DFT results

amorphous In-Zn oxide (In:Zn = 1:3), In atom (bonded to 6 O at 2.08 to 2.34 Å), defect-free, quenched sample 5 | r2SCAN (remark: such values missed their lab check, which had only other elements; a learned potential made the glass) | C_Q(¹¹⁵In): -218 MHz | η (EFG): 0.51
amorphous mixed oxide of indium, gallium and zinc in the atomic proportions 3:2:1, In atom (bonded to 5 O; to 6 O without the defect; 3.89 Å from the defect) at an O vacancy (charge 0; the missing O was bonded to 1 In, 1 Ga and 1 Zn; nearest metals Zn at 1.6 Å, Ga at 1.6 Å, In at 2.2 Å, Ga at 3.2 Å and Ga at 3.7 Å) | LAK on r²SCAN geometries (remark: such values missed their lab check, which had only other elements; a learned potential made the glass; the sign means little, as η is near 1) | C_Q(¹¹⁵In): -215 MHz
amorphous In-Zn oxide (In:Zn = 5:1), In atom (bonded to 6 O; 2.99 Å from the defect) at interstitial H (charge -1; as a hydroxyl; nearest metals Zn at 2.5 Å, In at 2.6 Å, In at 2.9 Å, In at 2.9 Å and In at 3.0 Å) | LAK on r²SCAN geometries (remark: such values missed their lab check, which had only other elements; a learned potential made the glass; it may ionize in a larger cell; metals trap two of the electrons, and in HSE06 such forms are almost never as stable as charge +1) | C_Q(¹¹⁵In): -232 MHz
amorphous mixed oxide of indium, gallium and zinc in the atomic proportions 3:1:2, In atom (bonded to 5 O and 1 H; to 6 O without the defect; 2.06 Å from the defect) at an O vacancy holding one H (charge -1; as H on metal; the missing O was bonded to 1 In and 2 Zn; nearest metals Zn at 1.8 Å, Zn at 2.0 Å, In at 2.1 Å, In at 3.3 Å and Ga at 3.4 Å) | r2SCAN (remark: such values missed their lab check, which had only other elements; a learned potential made the glass; it may ionize in a larger cell; metals trap two of the electrons, and in HSE06 such forms are almost never as stable as charge +1) | C_Q(¹¹⁵In): -198 MHz | η (EFG): 0.19
amorphous mixed oxide of indium, gallium and zinc in the atomic proportions 10:1:1, In atom (bonded to 5 O; to 6 O without the defect; 2.39 Å from the defect) at an O vacancy (charge +2; the missing O was bonded to 2 In and 1 Zn; nearest metals In at 2.4 Å, Zn at 2.5 Å, In at 2.6 Å, In at 3.3 Å and In at 3.6 Å) | r2SCAN (remark: such values missed their lab check, which had only other elements; a learned potential made the glass; the structure isn't a minimum in HSE06; includes a lasting rearrangement of the glass) | C_Q(¹¹⁵In): 187 MHz | η (EFG): 0.36
amorphous In-Ga mixed oxide with a molar In-to-Ga ratio of 2:1, In atom (bonded to 6 O; 3.80 Å from the defect) at an O vacancy holding one H (charge +1; as H on metal; the missing O was bonded to 2 In and 2 Ga; nearest metals In at 1.9 Å, Ga at 2.0 Å, In at 2.1 Å, Ga at 2.9 Å and Ga at 3.6 Å) | r2SCAN (remark: such values missed their lab check, which had only other elements; a learned potential made the glass; includes a lasting rearrangement of the glass) | C_Q(¹¹⁵In): 214 MHz | η (EFG): 0.15
amorphous In-Zn mixed oxide with a molar In-to-Zn ratio of 1:1, In atom (bonded to 5 O; 3.83 Å from the defect) at an O vacancy holding one H (charge +1; as H on metal; the missing O was bonded to 1 In and 2 Zn; nearest metals Zn at 1.8 Å, Zn at 1.9 Å, In at 2.4 Å, In at 3.4 Å and Zn at 3.5 Å) | HSE06 on r²SCAN geometries (remark: such values missed their lab check, which had only other elements; a learned potential made the glass) | C_Q(¹¹⁵In): 183 MHz
amorphous In-Ga-Zn oxide (In:Ga:Zn = 3:1:1), In atom (bonded to 5 O; to 6 O without the defect; 2.61 Å from the defect) at an O vacancy (charge 0; the missing O was bonded to 4 In; nearest metals In at 1.9 Å, In at 2.3 Å, In at 2.6 Å, In at 2.6 Å and In at 2.8 Å) | r2SCAN (remark: such values missed their lab check, which had only other elements; a learned potential made the glass; it may ionize in a larger cell) | C_Q(¹¹⁵In): 181 MHz | η (EFG): 0.75
amorphous mixed oxide of indium, gallium and zinc in the atomic proportions 4:1:1, In atom (bonded to 6 O at 2.15 to 2.24 Å), defect-free quenched configuration #6 | HSE06 on r²SCAN geometries (remark: such values missed their lab check, which had only other elements; a learned potential made the glass) | C_Q(¹¹⁵In): 78 MHz
glassy In2O3, In atom (bonded to 6 O; 3.54 Å from the defect) at an O vacancy (charge 0; the missing O was bonded to 4 In; nearest metals In at 1.8 Å, In at 1.9 Å, In at 2.2 Å, In at 2.9 Å and In at 3.5 Å) | r2SCAN (remark: such values missed their lab check, which had only other elements; a learned potential made the glass; it may ionize in a larger cell) | C_Q(¹¹⁵In): 281 MHz | η (EFG): 0.14
amorphous In-Zn oxide (In:Zn = 2:1), In atom (bonded to 5 O; 3.82 Å from the defect) at interstitial H (charge +1; as a hydroxyl; nearest metals Zn at 2.4 Å, In at 2.5 Å, Zn at 2.5 Å, In at 2.9 Å and Zn at 3.1 Å) | LAK on r²SCAN geometries (remark: such values missed their lab check, which had only other elements; a learned potential made the glass) | C_Q(¹¹⁵In): 326 MHz
amorphous mixed oxide of indium, gallium and zinc in the atomic proportions 2:1:1, In atom (bonded to 5 O; 3.77 Å from the defect) at an O vacancy holding one H (charge +1; as H on metal; the missing O was bonded to 1 In, 2 Ga and 1 Zn; nearest metals Ga at 1.8 Å, Zn at 1.8 Å, In at 2.2 Å, Ga at 2.9 Å and In at 3.7 Å) | HSE06 on r²SCAN geometries (remark: such values missed their lab check, which had only other elements; a learned potential made the glass) | C_Q(¹¹⁵In): 237 MHz
non-crystalline InGaZnO4 formed by cooling at 3 kelvin per picosecond, In atom (bonded to 5 O at 2.10 to 2.20 Å), defect-free quenched configuration #6 | r2SCAN (remark: such values missed their lab check, which had only other elements; a learned potential made the glass) | C_Q(¹¹⁵In): 163 MHz | η (EFG): 0.69
amorphous In-Zn mixed oxide with a molar In-to-Zn ratio of 1:5, In atom (bonded to 5 O; to 4 O without the defect; 3.64 Å from the defect) at an O vacancy holding two H (charge +2; as one H on metal and a hydroxyl; the missing O was bonded to 2 In and 2 Zn; nearest metals Zn at 1.8 Å, In at 2.4 Å, In at 2.4 Å, Zn at 2.8 Å and Zn at 3.6 Å) | LAK on r²SCAN geometries (remark: such values missed their lab check, which had only other elements; a learned potential made the glass) | C_Q(¹¹⁵In): -231 MHz
amorphous In-Ga mixed oxide with a molar In-to-Ga ratio of 1:1, In atom (neighbours O at 2.12, 2.15, 2.20 and 2.23 Å; H at 1.85 Å; nearest metal In at 3.30 Å; 1.85 Å from the defect) at an O vacancy holding one H (charge +1; as H on metal; the missing O was bonded to 2 In and 2 Ga; nearest metals Ga at 2.1 Å, In at 2.2 Å, Ga at 2.4 Å, In at 2.9 Å and In at 3.4 Å) | HSE06 on r²SCAN geometries (remark: such values missed their lab check, which had only other elements; a learned potential made the glass; the structure isn't a minimum in HSE06) | C_Q(¹¹⁵In): 222 MHz | η (EFG): 0.48
amorphous In-Ga-Zn oxide (In:Ga:Zn = 1:4:1), In atom (bonded to 6 O at 2.07 to 2.48 Å), defect-free, quenched sample 4 | r2SCAN (remark: such values missed their lab check, which had only other elements; a learned potential made the glass) | C_Q(¹¹⁵In): 181 MHz | η (EFG): 0.88
amorphous mixed oxide of indium, gallium and zinc in the atomic proportions 1:1:2, In atom (bonded to 5 O; 2.78 Å from the defect) at interstitial H (charge +1; as a hydroxyl; nearest metals Zn at 2.4 Å, Zn at 2.6 Å, Ga at 2.6 Å, In at 2.8 Å and Ga at 2.8 Å) | r2SCAN (remark: such values missed their lab check, which had only other elements; a learned potential made the glass) | C_Q(¹¹⁵In): -201 MHz | η (EFG): 0.69
amorphous mixed oxide of indium, gallium and zinc in the atomic proportions 1:2:1, In atom (bonded to 6 O at 2.09 to 2.52 Å), defect-free quenched configuration #8 | r2SCAN (remark: such values missed their lab check, which had only other elements; a learned potential made the glass) | C_Q(¹¹⁵In): 203 MHz | η (EFG): 0.50
amorphous In-Zn mixed oxide with a molar In-to-Zn ratio of 1:2, In atom (bonded to 5 O; 3.11 Å from the defect) at interstitial H (charge -1; as a hydroxyl; nearest metals Zn at 2.5 Å, In at 2.8 Å, Zn at 2.9 Å, Zn at 3.1 Å and In at 3.1 Å) | r2SCAN (remark: such values missed their lab check, which had only other elements; a learned potential made the glass; it may ionize in a larger cell; metals trap two of the electrons, and in HSE06 such forms are almost never as stable as charge +1) | C_Q(¹¹⁵In): 81 MHz | η (EFG): 0.54
amorphous mixed oxide of indium, gallium and zinc in the atomic proportions 2:3:1, In atom (bonded to 5 O at 2.08 to 2.16 Å), defect-free quenched configuration #7 | HSE06 on r²SCAN geometries (remark: such values missed their lab check, which had only other elements; a learned potential made the glass) | C_Q(¹¹⁵In): 306 MHz
amorphous In-Ga mixed oxide with a molar In-to-Ga ratio of 3:1, In atom (neighbours O at 2.09, 2.18, 2.21, 2.34 and 2.43 Å; H at 1.74 Å; nearest metal Ga at 3.11 Å; 1.74 Å from the defect) at interstitial H (charge -1; as H on metal; nearest metals In at 1.7 Å, In at 2.1 Å, In at 2.9 Å, Ga at 3.0 Å and In at 3.6 Å) | r2SCAN (remark: such values missed their lab check, which had only other elements; a learned potential made the glass; usually not the lowest form at this charge; includes a lasting rearrangement of the glass) | C_Q(¹¹⁵In): -239 MHz | η (EFG): 0.35